Calculated properties

monoclinic BiSbTe3 [P2/m], vanadium replacing antimony, ordered alloy; HSE06 (remark: this charge state isn't settled); shortest V–Te bond length, q = -1: 2.90 Å; off-center displacement of V (charge state -1): 0.19 Å